Calculated properties

Ta deposited on InGaP2(110); r2SCAN with HSE06 band edges (remark: this method failed a lab check: a barrier's change between two contacts on one III–V crystal; this method failed a lab check: a barrier's change between two nitrides or other such compounds on Si or Ge); φBn 1.01 eV; φBp 0.723 eV
Al(001) bonded to CaF2(110); r2SCAN+rVV10 with HSE06 band edges; φBn 3.22 eV
TiAl(101) on HfO2(110) (polar orthorhombic hafnia structure); r2SCAN+rVV10 with HSE06 band edges; φBn 1.86 eV
rhombohedral Ga2O3(01-12) covered by LaRu2(110); r2SCAN+rVV10 with HSE06 band edges (remark: this method failed a lab check: a barrier's change between two metals on one substrate); φBn 0.759 eV; φBp 3.88 eV
NdOCl(001) covered by Al(100); r2SCAN+rVV10 with HSE06 band edges (remark: this method failed a lab check: a barrier's change between two metals on one substrate; 4f levels left out); φBn 1.98 eV; φBp 3.96 eV
a-B0.8Sr0.2O1.4 deposited on 4H-SiC; r2SCAN with hybrid band edges (remark: a learned potential made the glass; this method failed a lab check: barrier for electrons); CBO (insulator relative to the semiconductor) 2.11 eV
Fm-3m TiN(100) on P-42m AgIn5Se8(001); r2SCAN+rVV10 with HSE06 band edges (remark: this method failed a lab check: a barrier's change between two metals on one substrate); φBn -0.420 eV; φBp 1.60 eV
Pm-3m NiAl(111) on P-3m1 La2O2S(0001); r2SCAN+rVV10 with HSE06 band edges (remark: this method failed a lab check: a barrier's change between two metals on one substrate); φBn 0.487 eV; φBp 3.60 eV